- Langmuir–Hinshelwood step cyclo[C(CHCH₂)CCHCHCH](a) + O(a) → cyclo[C(CHCH₂)CCCHCH](a) + OH(a) over Ru(101̄5): r2SCAN+rVV10//rev-vdW-DF2 (remark: the same calculation in rev-vdW-DF2 missed its lab check; the barrier may be too low, as DFT didn't follow the whole path) activation energy Ea (reference: reactants adsorbed separately) 1.77 eV
- the reaction MoO(OH)Br2* + H* → MoOBr2* + H2O* on Mo(321): r2SCAN+rVV10//rev-vdW-DF2 (remark: the same calculation in rev-vdW-DF2 missed its lab check; only an estimate, as no saddle converged; further bonds break past the saddle; the top lies below the separated reactants or products) activation energy Ea (reference: reactants adsorbed separately) 1.32 eV